Simulation summary

PBEsol gives the Ca-Au-In-Ga compound CaAuInGa in C2/m (remark: without LO-TO splitting) a highest Γ-point phonon frequency of 202 cm-1.
r2SCAN predicts that the Nb-Os compound Nb11Os in Immm (at a pressure of 3 GPa) (remark: without LO-TO splitting) has a highest Γ-point phonon frequency of 244 cm-1.